Calculated properties

initially bare 4H-SiC(11-20) after adsorption of 18.6 H per nm², reaction 1/2 H2(g) → H(surface), 1.07 nm² supercell
functional: HSE06//r²SCAN+rVV10
remark: r2SCAN+rVV10 missed its lab check on metals; a rebuilt layer, which a real surface needn't reach
cumulative average reaction energy up to this coverage, starting from zero: -1.02 eV
mean reaction energy between 14.9 nm⁻² and this coverage: 0.13 eV

(100) surface of Si0.5Ge0.5, reconstructed p(2×2) with buckled dimers and initially bare, after adsorbing 0.8 O per square nanometre, reaction H2O(g) → O(surface) + H2(g), 1.23 nm² supercell
functional: rev-vdW-DF2//r²SCAN+rVV10
remark: r2SCAN+rVV10 missed its lab check on metals; a rebuilt layer, which a real surface needn't reach; one random arrangement of the alloy
cumulative average reaction energy up to this coverage, starting from zero: -1.24 eV

initially bare α-Al2O3(1-102), after adsorbing 6.6 HBr per nm², reaction HBr(g) → HBr(surface, split or whole), 1.22 nm² cell
functional: HSE06//r²SCAN+rVV10
remark: not checked against measurements; a rebuilt layer, which a real surface needn't reach
cumulative average reaction energy up to this coverage, starting from zero: -1.39 eV
mean reaction energy between 4.1 nm⁻² and this coverage: -0.84 eV

rhodium (100) surface, bare before adsorption, with 13.9 × 10¹⁴ N atoms/cm² adsorbed, reaction NH3(g) → N(surface) + 3/2 H2(g), 1.15 nm² supercell
functional: RPBE//r²SCAN+rVV10
remark: r2SCAN+rVV10 missed its lab check; a rebuilt layer, which a real surface needn't reach; r2SCAN+rVV10's magnetism here may be an artefact
cumulative average reaction energy up to this coverage, starting from zero: 1.40 eV